compound; symmetry; case; method; remark; ²⁹Si isotropic hyperfine coupling constant [MHz]; axial spin-dipolar term b of the ²⁹Si A-tensor (A∥ = a_iso + 2b) [MHz]
diamond cubic Si; Fd-3m; Sc on Si's site, charge 0, spin 1/2, about Cs symmetry, nucleus: Si with 4 Si at 2.35 to 2.36 Å, 5.56 Å from the atom with the most spin, mean of 3 alike; DFT-HSE06; "sensitive to the k-mesh; the isotropic part lacks core polarization"; -15.5; -3.07